First-principles data

compound, space group, case, theory, result, observed
AgZn2GaSe4, Cm, "temperature: 300, grain: 20, mass of: Zn, mass: 112.4", "Boltzmann equation in r2SCAN+rVV10, with Zn's mass set to 112.4", "average lattice thermal conductivity at 300 K for a grain size of 20 nm (BTE, r2SCAN, atomic mass of one element modified) 0.74 W/mK", -
MgPd3Sn, #15, -, r²SCAN, theoretical density 9.43 g/cm3; E_compound − E_competing phases 33 meV atom⁻¹; crystal binding energy relative to isolated atoms 4.05 eV per atom; DOS(EF) 0.31 per eV per atom, -
ScGe, #63, (111)-oriented surface, r²SCAN, workfunction 4.15 eV, -
NaSi3BO8, P-1, -, r²SCAN, theoretical density 2.78 g/cm3; E_compound − E_competing phases 0 meV atom⁻¹; crystal binding energy relative to isolated atoms 6.25 eV per atom, "density = 2.77 g/cm³ (reedmergnerite, calculated from unit cell, X-ray)"